Relaxed structures from a DFT study of CF2 adsorbed on α-cristobalite SiO2(101) with 4.9 NH2 per nm²

They can include metastable forms and reference structures, such as a clean host or a free molecule. Learned potentials proposed many of the starting structures, and made any amorphous part.

A slab (CF2H24N8O56Si32), relaxed in r2SCAN+rVV10 with the first 40 atoms held:
123
Lattice="12.8567 0 0 -2.0524 12.6918 0 0 0 26" pbc="T T F"
H 7.08 2.814 5
H 3.353 5.987 5
H -0.375 9.16 5
H 8.755 12.333 5
H 1.73 0.184 5.474
H 10.859 3.357 5.474
H 7.132 6.53 5.474
H 3.405 9.703 5.474
O 5.86 1.102 6.332
O 2.133 4.275 6.332
O 11.262 7.448 6.332
O 7.535 10.621 6.332
Si 6.589 2.542 6.355
Si 2.862 5.715 6.355
Si -0.866 8.888 6.355
Si 8.264 12.061 6.355
Si 2.254 0.294 6.843
O 9.267 0.518 6.773
Si 11.383 3.467 6.843
O 5.539 3.691 6.773
Si 7.656 6.64 6.843
O 1.812 6.864 6.773
Si 3.929 9.813 6.843
O 10.941 10.037 6.773
O 0 2.816 6.898
O 9.129 5.989 6.898
O 5.402 9.162 6.898
O 1.675 12.335 6.898
Si 5.232 0.017 7.345
O 2.383 1.84 7.29
Si 1.505 3.19 7.345
O 11.512 5.013 7.29
Si 10.634 6.363 7.345
O 7.785 8.186 7.29
Si 6.907 9.536 7.345
O 4.058 11.358 7.29
O 7.806 2.577 7.414
O 4.078 5.75 7.414
O 0.351 8.923 7.414
O 9.48 12.096 7.414
Si 9.105 1.722 7.847
Si 5.375 4.888 7.849
O 10.41 2.673 7.867
O 6.678 5.846 7.864
Si 1.65 8.063 7.853
O 2.951 9.024 7.864
Si 10.781 11.237 7.856
O -0.773 12.194 7.865
O 5.257 0.686 8.807
O 1.545 3.83 8.821
O 10.672 7.01 8.819
O 6.884 10.174 8.832
O 5.18 4.267 9.327
O 8.912 1.158 9.353
O 1.465 7.49 9.351
O 10.609 10.676 9.363
Si 4.644 0.459 10.27
O 0.183 2.194 10.347
Si 0.951 3.617 10.3
O 9.282 5.379 10.319
Si 10.075 6.789 10.298
Si 6.366 9.929 10.34
O 1.884 11.701 10.321
O 5.594 8.522 10.425
O 3.595 1.619 10.64
O -0.072 4.816 10.635
O 9.063 7.993 10.647
Si 9.511 1.371 10.843
Si 5.767 4.455 10.824
O 5.325 11.12 10.753
O 7.242 3.807 10.949
Si 2.054 7.653 10.853
Si -1.682 10.856 10.873
O 10.963 0.697 10.978
O 3.52 7.002 10.974
O -0.195 10.24 11.012
O 5.888 6.008 11.209
O 5.884 0.545 11.317
O 9.632 2.919 11.27
O 2.171 9.216 11.267
O 7.612 10.024 11.349
O -1.582 12.412 11.303
Si 12.483 1.099 11.4
O 2.158 3.658 11.376
Si 8.742 4.276 11.372
O 11.281 6.804 11.372
Si 5.041 7.375 11.438
Si 1.342 10.595 11.375
Si 5.134 12.384 11.709
Si 3.443 2.763 11.792
Si -0.27 5.941 11.793
Si 8.879 9.118 11.809
O 8.483 0.616 11.862
O 4.779 3.676 11.852
O 1.041 6.894 11.866
O 10.2 10.058 11.887
N 8.931 4.929 12.933
N 1.659 11.246 12.936
N -0.168 1.748 12.964
N 5.265 7.891 13.021
H -0.35 2.74 13.091
H 8.765 5.924 13.069
H 1.342 12.199 13.107
N 3.206 2.012 13.308
N -0.52 5.198 13.307
N 8.606 8.366 13.312
H 5.29 8.907 13.291
H 3.667 11.532 13.297
N 4.662 11.835 13.363
H 2.227 1.86 13.536
H 7.619 8.207 13.506
H 11.363 5.107 13.578
H 12.318 1.227 13.746
H 8.592 4.409 13.728
H 1.415 10.667 13.729
H 4.958 7.311 13.787
C 5.456 10.666 13.983
H 4.675 12.632 14.016
H 3.69 2.405 14.101
H 0.05 5.485 14.086
H 9.042 8.79 14.118
F 6.681 11.29 14.228
F 4.872 10.633 15.261

A slab (CF2H24N8O56Si32), relaxed in r2SCAN+rVV10 with the first 40 atoms held:
123
Lattice="12.8567 0 0 -2.0524 12.6918 0 0 0 26" pbc="T T F"
H 7.08 2.814 5
H 3.353 5.987 5
H -0.375 9.16 5
H 8.755 12.333 5
H 1.73 0.184 5.474
H 10.859 3.357 5.474
H 7.132 6.53 5.474
H 3.405 9.703 5.474
O 5.86 1.102 6.332
O 2.133 4.275 6.332
O 11.262 7.448 6.332
O 7.535 10.621 6.332
Si 6.589 2.542 6.355
Si 2.862 5.715 6.355
Si -0.866 8.888 6.355
Si 8.264 12.061 6.355
Si 2.254 0.294 6.843
O 9.267 0.518 6.773
Si 11.383 3.467 6.843
O 5.539 3.691 6.773
Si 7.656 6.64 6.843
O 1.812 6.864 6.773
Si 3.929 9.813 6.843
O 10.941 10.037 6.773
O 0 2.816 6.898
O 9.129 5.989 6.898
O 5.402 9.162 6.898
O 1.675 12.335 6.898
Si 5.232 0.017 7.345
O 2.383 1.84 7.29
Si 1.505 3.19 7.345
O 11.512 5.013 7.29
Si 10.634 6.363 7.345
O 7.785 8.186 7.29
Si 6.907 9.536 7.345
O 4.058 11.358 7.29
O 7.806 2.577 7.414
O 4.078 5.75 7.414
O 0.351 8.923 7.414
O 9.48 12.096 7.414
Si 1.643 8.067 7.843
Si 10.778 11.238 7.85
Si 9.103 1.718 7.855
O 10.408 2.671 7.865
Si 5.377 4.892 7.854
O 6.678 5.85 7.866
O 2.958 9.01 7.869
O -0.773 12.191 7.863
O 5.268 0.642 8.832
O 1.539 3.829 8.823
O 10.665 6.997 8.824
O 6.984 10.138 8.836
O 1.384 7.511 9.339
O 10.575 10.669 9.345
O 8.895 1.156 9.356
O 5.178 4.351 9.365
Si 4.667 0.408 10.308
O 0.142 2.186 10.319
Si 0.931 3.596 10.295
O 9.286 5.354 10.34
Si 10.059 6.777 10.299
Si 6.379 9.939 10.308
O 1.832 11.682 10.329
O 5.549 8.536 10.352
O -0.084 4.803 10.638
O 9.046 7.986 10.631
O 5.363 11.158 10.582
O 3.654 1.613 10.659
Si 1.94 7.675 10.839
Si 9.456 1.325 10.867
Si 5.729 4.507 10.881
O 3.421 7.016 10.903
Si -1.723 10.853 10.852
O 10.931 0.684 10.983
O 7.205 3.892 11.015
O -0.251 10.197 10.977
O 9.552 2.877 11.308
O 5.809 6.08 11.317
Si 4.922 7.409 11.295
O 2.105 9.213 11.312
O -1.599 12.41 11.272
O 5.859 0.399 11.402
Si 12.454 1.09 11.381
O 2.131 3.608 11.375
Si 8.736 4.274 11.415
O 11.261 6.794 11.379
O 7.519 9.91 11.443
Si 1.261 10.606 11.395
Si 3.435 2.746 11.807
Si -0.309 5.911 11.805
Si 8.871 9.072 11.84
Si 5.128 12.234 11.779
O 8.467 0.522 11.874
O 4.731 3.718 11.873
O 0.998 6.88 11.881
O 10.136 10.089 11.862
N -0.18 1.741 12.942
H 4.877 9.182 12.919
N 8.967 4.929 12.97
N 4.797 8.149 12.953
N 1.475 11.263 12.954
H -0.377 2.73 13.077
H 8.818 5.93 13.092
H 1.322 12.261 13.077
N 4.864 11.376 13.234
N 3.19 2.012 13.325
N -0.56 5.164 13.311
N 8.728 8.306 13.331
H 3.872 7.958 13.36
H 2.214 1.898 13.579
H 11.323 5.072 13.584
H 7.76 8.054 13.64
H 3.916 11.413 13.592
H 12.335 1.212 13.731
H 1.097 10.759 13.743
H 8.57 4.435 13.756
C 5.872 7.67 13.995
H 5.54 11.424 13.982
H 3.73 2.349 14.107
H 0.022 5.417 14.093
H 9.311 8.609 14.095
F 5.376 6.394 14.269
F 5.443 8.405 15.11

A slab (CF2H24N8O56Si32), relaxed in r2SCAN+rVV10 with the first 40 atoms held:
123
Lattice="12.8567 0 0 -2.0524 12.6918 0 0 0 26" pbc="T T F"
H 7.08 2.814 5
H 3.353 5.987 5
H -0.375 9.16 5
H 8.755 12.333 5
H 1.73 0.184 5.474
H 10.859 3.357 5.474
H 7.132 6.53 5.474
H 3.405 9.703 5.474
O 5.86 1.102 6.332
O 2.133 4.275 6.332
O 11.262 7.448 6.332
O 7.535 10.621 6.332
Si 6.589 2.542 6.355
Si 2.862 5.715 6.355
Si -0.866 8.888 6.355
Si 8.264 12.061 6.355
Si 2.254 0.294 6.843
O 9.267 0.518 6.773
Si 11.383 3.467 6.843
O 5.539 3.691 6.773
Si 7.656 6.64 6.843
O 1.812 6.864 6.773
Si 3.929 9.813 6.843
O 10.941 10.037 6.773
O 0 2.816 6.898
O 9.129 5.989 6.898
O 5.402 9.162 6.898
O 1.675 12.335 6.898
Si 5.232 0.017 7.345
O 2.383 1.84 7.29
Si 1.505 3.19 7.345
O 11.512 5.013 7.29
Si 10.634 6.363 7.345
O 7.785 8.186 7.29
Si 6.907 9.536 7.345
O 4.058 11.358 7.29
O 7.806 2.577 7.414
O 4.078 5.75 7.414
O 0.351 8.923 7.414
O 9.48 12.096 7.414
Si 9.104 1.718 7.85
Si 5.375 4.892 7.849
Si 10.778 11.239 7.848
O 10.407 2.675 7.865
O 6.68 5.845 7.866
Si 1.65 8.065 7.851
O 2.955 9.018 7.866
O -0.774 12.192 7.865
O 5.284 0.646 8.828
O 1.548 3.822 8.826
O 10.64 6.998 8.834
O 6.938 10.179 8.819
O 8.906 1.138 9.342
O 5.161 4.32 9.344
O 10.579 10.662 9.343
O 1.454 7.495 9.351
Si 4.693 0.408 10.307
O 0.182 2.158 10.327
Si 0.958 3.575 10.302
O 9.308 5.322 10.345
Si 10.079 6.743 10.322
O 5.607 8.509 10.342
Si 6.346 9.949 10.295
O 1.875 11.674 10.331
O 3.662 1.603 10.643
O -0.067 4.772 10.653
O 5.318 11.13 10.658
Si 9.491 1.283 10.843
Si 5.752 4.468 10.841
O 9.045 7.912 10.751
Si -1.676 10.831 10.835
O 10.968 0.644 10.939
O 7.226 3.817 10.921
Si 2.038 7.654 10.852
O -0.207 10.178 10.933
O 3.517 7.014 10.955
O 9.607 2.84 11.285
O 5.881 6.02 11.292
O 2.148 9.202 11.308
O -1.568 12.38 11.282
O 5.879 0.438 11.404
Si 12.478 1.057 11.375
O 2.157 3.597 11.385
Si 8.74 4.2 11.363
O 11.295 6.771 11.385
Si 5.036 7.402 11.375
O 7.57 9.999 11.351
Si 1.304 10.584 11.381
Si 3.462 2.727 11.8
Si -0.255 5.904 11.801
Si 8.858 9.14 11.798
O 10.2 10.034 11.85
Si 5.128 12.258 11.827
O 8.506 0.503 11.855
O 4.772 3.685 11.865
O 1.057 6.854 11.866
N -0.193 1.702 12.943
N 1.475 11.239 12.945
N 8.903 4.816 12.956
N 5.249 8.035 12.951
H -0.396 2.689 13.075
H 8.46 5.711 13.122
H 5.009 9.013 13.083
H 1.296 12.232 13.069
N 3.207 1.997 13.315
N -0.513 5.184 13.323
N 8.504 8.671 13.411
N 4.873 11.609 13.359
H 2.243 1.911 13.612
H 11.378 5.095 13.613
H 7.573 8.289 13.556
H 12.3 1.166 13.718
H 8.655 4.183 13.704
H 4.887 7.495 13.724
H 1.103 10.721 13.727
H 3.937 11.387 13.662
H 5.619 11.268 13.949
H 9.2 8.217 13.985
F 8.679 11.513 13.98
H 3.831 2.186 14.082
H 0.095 5.406 14.094
C 7.87 10.681 14.611
F 8.545 10.342 15.7

A slab (CF2H24N8O56Si32), relaxed in r2SCAN+rVV10 with the first 40 atoms held:
123
Lattice="12.8567 0 0 -2.0524 12.6918 0 0 0 26" pbc="T T F"
H 7.08 2.814 5
H 3.353 5.987 5
H -0.375 9.16 5
H 8.755 12.333 5
H 1.73 0.184 5.474
H 10.859 3.357 5.474
H 7.132 6.53 5.474
H 3.405 9.703 5.474
O 5.86 1.102 6.332
O 2.133 4.275 6.332
O 11.262 7.448 6.332
O 7.535 10.621 6.332
Si 6.589 2.542 6.355
Si 2.862 5.715 6.355
Si -0.866 8.888 6.355
Si 8.264 12.061 6.355
Si 2.254 0.294 6.843
O 9.267 0.518 6.773
Si 11.383 3.467 6.843
O 5.539 3.691 6.773
Si 7.656 6.64 6.843
O 1.812 6.864 6.773
Si 3.929 9.813 6.843
O 10.941 10.037 6.773
O 0 2.816 6.898
O 9.129 5.989 6.898
O 5.402 9.162 6.898
O 1.675 12.335 6.898
Si 5.232 0.017 7.345
O 2.383 1.84 7.29
Si 1.505 3.19 7.345
O 11.512 5.013 7.29
Si 10.634 6.363 7.345
O 7.785 8.186 7.29
Si 6.907 9.536 7.345
O 4.058 11.358 7.29
O 7.806 2.577 7.414
O 4.078 5.75 7.414
O 0.351 8.923 7.414
O 9.48 12.096 7.414
Si 5.375 4.89 7.848
Si 1.646 8.064 7.848
Si 9.104 1.721 7.851
O 10.409 2.673 7.864
O 6.677 5.85 7.865
O 2.956 9.014 7.867
Si 10.781 11.239 7.85
O -0.773 12.194 7.864
O 5.271 0.678 8.812
O 1.547 3.841 8.817
O 10.683 7.007 8.819
O 6.906 10.107 8.858
O 5.182 4.301 9.34
O 1.415 7.489 9.337
O 8.915 1.161 9.356
O 10.593 10.679 9.353
Si 4.686 0.462 10.294
O 0.177 2.206 10.329
Si 0.952 3.624 10.295
O 9.257 5.405 10.321
Si 10.071 6.803 10.292
O 1.889 11.721 10.336
Si 6.371 9.976 10.371
O 3.645 1.644 10.642
O -0.073 4.823 10.635
O 9.084 8.036 10.616
O 5.55 8.595 10.587
O 5.379 11.21 10.679
Si 9.504 1.374 10.85
Si 5.765 4.478 10.838
Si 1.998 7.666 10.834
Si -1.666 10.869 10.846
O 3.465 6.982 10.894
O 10.966 0.706 10.975
O 7.236 3.835 10.964
O -0.188 10.234 10.954
O 5.891 6.053 11.217
O 2.168 9.222 11.231
O 9.634 2.935 11.251
O -1.567 12.425 11.274
O 5.905 0.528 11.353
Si 12.488 1.106 11.381
O 2.156 3.655 11.372
Si 8.746 4.286 11.372
O 11.257 6.799 11.388
Si 4.948 7.346 11.4
O 7.601 10.016 11.416
Si 1.337 10.605 11.369
Si 3.453 2.776 11.795
Si -0.286 5.939 11.797
Si 8.909 9.133 11.805
Si 5.153 12.364 11.798
O 8.504 0.635 11.891
O 4.767 3.726 11.864
O 1.009 6.913 11.866
O 10.22 10.084 11.874
N -0.152 1.751 12.947
N 8.935 4.934 12.938
N 1.586 11.214 12.944
H -0.346 2.741 13.081
H 8.733 5.925 13.059
H 1.35 12.186 13.123
N 3.21 2.037 13.313
N -0.526 5.195 13.31
C 4.837 7.687 13.296
N 8.685 8.37 13.306
N 4.901 11.646 13.331
H 5.484 9.608 13.442
H 3.92 11.451 13.519
H 2.232 1.906 13.554
H 11.363 5.101 13.596
F 3.48 7.92 13.617
H 12.357 1.222 13.733
H 8.551 4.414 13.715
H 7.746 8.402 13.696
H 1.32 10.634 13.726
N 5.66 8.681 13.842
F 5.114 6.509 13.966
H 9.397 8.467 14.012
H 3.726 2.402 14.098
H 0.069 5.457 14.08
H 5.315 12.12 14.121
H 5.491 8.741 14.844

A slab (CF2H24N8O56Si32), relaxed in r2SCAN+rVV10 with the first 40 atoms held:
123
Lattice="12.8567 0 0 -2.0524 12.6918 0 0 0 26" pbc="T T F"
H 7.08 2.814 5
H 3.353 5.987 5
H -0.375 9.16 5
H 8.755 12.333 5
H 1.73 0.184 5.474
H 10.859 3.357 5.474
H 7.132 6.53 5.474
H 3.405 9.703 5.474
O 5.86 1.102 6.332
O 2.133 4.275 6.332
O 11.262 7.448 6.332
O 7.535 10.621 6.332
Si 6.589 2.542 6.355
Si 2.862 5.715 6.355
Si -0.866 8.888 6.355
Si 8.264 12.061 6.355
Si 2.254 0.294 6.843
O 9.267 0.518 6.773
Si 11.383 3.467 6.843
O 5.539 3.691 6.773
Si 7.656 6.64 6.843
O 1.812 6.864 6.773
Si 3.929 9.813 6.843
O 10.941 10.037 6.773
O 0 2.816 6.898
O 9.129 5.989 6.898
O 5.402 9.162 6.898
O 1.675 12.335 6.898
Si 5.232 0.017 7.345
O 2.383 1.84 7.29
Si 1.505 3.19 7.345
O 11.512 5.013 7.29
Si 10.634 6.363 7.345
O 7.785 8.186 7.29
Si 6.907 9.536 7.345
O 4.058 11.358 7.29
O 7.806 2.577 7.414
O 4.078 5.75 7.414
O 0.351 8.923 7.414
O 9.48 12.096 7.414
Si 1.645 8.064 7.85
Si 10.781 11.241 7.842
Si 9.103 1.717 7.85
O 10.406 2.673 7.865
Si 5.376 4.891 7.853
O 6.68 5.847 7.866
O 2.955 9.013 7.867
O -0.773 12.194 7.864
O 5.281 0.647 8.827
O 1.552 3.832 8.821
O 10.627 6.997 8.833
O 6.971 10.151 8.837
O 8.905 1.12 9.338
O 1.404 7.499 9.344
O 10.589 10.665 9.336
O 5.178 4.325 9.354
Si 4.693 0.396 10.304
O 0.162 2.178 10.303
Si 0.958 3.585 10.296
Si 10.093 6.733 10.331
O 5.598 8.481 10.316
Si 6.355 9.909 10.303
O 1.879 11.661 10.323
O 9.32 5.317 10.371
O 5.328 11.101 10.641
O 3.662 1.584 10.656
O -0.06 4.78 10.657
Si 9.495 1.27 10.837
Si 2.009 7.645 10.836
O 9.063 7.905 10.777
Si -1.667 10.865 10.824
O 10.974 0.632 10.938
Si 5.755 4.476 10.86
O 3.48 6.982 10.868
O -0.213 10.186 10.948
O 7.233 3.845 10.96
O -1.535 12.417 11.248
O 9.601 2.822 11.272
O 5.84 6.029 11.32
Si 4.972 7.396 11.34
O 2.143 9.19 11.296
O 5.893 0.415 11.388
Si 12.482 1.075 11.358
O 2.159 3.587 11.375
Si 8.758 4.198 11.402
O 11.321 6.787 11.369
O 7.53 9.921 11.426
Si 1.306 10.577 11.38
Si 3.461 2.72 11.801
Si -0.254 5.904 11.814
Si 8.894 9.14 11.803
O 10.165 10.123 11.831
Si 5.14 12.231 11.8
O 8.515 0.475 11.853
O 4.771 3.673 11.868
O 1.062 6.851 11.883
N -0.184 1.723 12.923
N 5.05 8.081 12.909
N 1.498 11.234 12.943
N 8.98 4.763 12.991
H 4.907 9.087 12.985
H -0.379 2.711 13.064
H 1.306 12.225 13.064
H 8.59 5.672 13.244
N 3.204 1.992 13.32
N -0.527 5.169 13.326
N 4.883 11.492 13.309
H 6.916 7.743 13.54
H 2.23 1.898 13.589
H 11.344 5.092 13.565
H 4.521 7.618 13.636
C 8.77 8.55 13.615
H 3.926 11.456 13.636
H 12.331 1.185 13.707
H 8.805 4.098 13.731
H 1.117 10.716 13.722
N 7.854 7.535 13.904
H 3.778 2.268 14.1
H 0.003 5.501 14.117
F 10.016 8.134 14.053
H 5.548 11.607 14.056
F 8.528 9.707 14.396
H 7.803 7.39 14.909
